{"compound": "Ruddlesden-Popper Sr3Ti2O7", "system": "(001) film at +0.5% biaxial strain, space group I4/mmm, the ideal Ruddlesden-Popper cell's axes a ≤ b", "method": "GGA-PBEsol", "remark": "the same calculation in r2SCAN+rVV10 missed its lab check; r2SCAN+rVV10 missed a lab check of how strain shifts anatase's soft mode", "relative weight of the soft mode in the phonon part of the permittivity (E ∥ a)": 0.93, "soft-mode dielectric strength normalised to the sum over all polar phonons (E ∥ b)": 0.93}
{"compound": "perovskite SrTiO3/BaTiO3 (111) superlattice", "system": "3 and 1 cation planes in turn, stress-free, space group Cm, pseudocubic axes a ≤ b ≤ c", "method": "r2SCAN+rVV10", "remark": "this method missed its lab check; the cell is polar, so this may be a frozen ferroelectric's response; omits the quantum motion that keeps real SrTiO3 non-polar", "relative weight of the soft mode in the phonon part of the permittivity (E ∥ a)": 0.51, "soft-mode dielectric strength normalised to the sum over all polar phonons (E ∥ b)": 0.51}
{"compound": "Al-substituted anatase TiO2 with 4 Al on the Ti sublattice and 2 vacancies on the O sublattice per 12 f.u.", "system": "one quasi-random cell, stress-free, space group P1, the ideal anatase cell's axes a ≤ b", "method": "r2SCAN+rVV10", "remark": "this method missed its lab check", "relative weight of the soft mode in the phonon part of the permittivity (E ∥ a)": 0.11, "soft-mode dielectric strength normalised to the sum over all polar phonons (E ∥ b)": 0.16}